First-principles data

Calculations on Na₂OHF in #11 with r2SCAN+rVV10 yield a field gradient Vzz (O) of 15.4 ×10²¹ V/m², a field gradient's asymmetry (O) of 0.10, a quadrupole coupling size (O) of 9.52 MHz, a highest NQR line (O) of 2.85 MHz, a field gradient Vzz (H) of 4.71 ×10²¹ V/m² and a field gradient's asymmetry (H) of 0.05.